Calculated properties

Ti₄AuC₂As [P6̄m2], uniaxial strain ε = +4.5% along [112̄0] by DFT-PBEsol -> volume 13.4 Å³ per atom
Mg₂Pb₃S₄Se [Imm2] by DFT-r2SCAN -> volume 30.6 Å³ per atom
zinc-blende SiGe [F-43m] by Tersoff (force field) -> volume 21.3 Å³ per atom
V2MnAl [P42/mmc] by DFT (LDA) -> volume 12.1 Å³ per atom
TcF₆ [R3̄], external pressure of 4 GPa by rVV10 -> volume 11.8 Å³ per atom
Pt2NiSi2 [P3m1] by DFT-PBEsol -> volume 15.4 Å³ per atom
RuOCl₂ [Immm], external pressure of 2 GPa by vdW-DF2 -> volume 18.8 Å³ per atom
AgPtCu₂ [P2/c] by DFT-r2SCAN -> volume 14.1 Å³ per atom